DFT results

At the DFT-r2SCAN level, MnCr5V6 (space group #71) shows an elastic constant (C44) of 44.1 GPa, an elastic constant (C55) of 105 GPa and an elastic constant (C66) of 44.9 GPa.
According to r²SCAN+rVV10, tantalum trisulphide (space group #11) has an elastic constant (C44) of 23.3 GPa, an elastic constant (C55) of 12.2 GPa, an elastic constant (C66) of 53.3 GPa, an elastic constant (C15) of -1.5 GPa, an elastic constant (C25) of -0.5 GPa and an elastic constant (C35) of 0.8 GPa.
At the DFT-r2SCAN level, IrPTe (space group #61) shows an elastic constant (C44) of 73.6 GPa, an elastic constant (C55) of 89.4 GPa and an elastic constant (C66) of 99.2 GPa.
At the r²SCAN+rVV10 level, C16H18Cu3N2O18P4 (space group #2) shows an elastic constant (C45) of -1.1 GPa, an elastic constant (C46) of -7.2 GPa and an elastic constant (C56) of -1.9 GPa.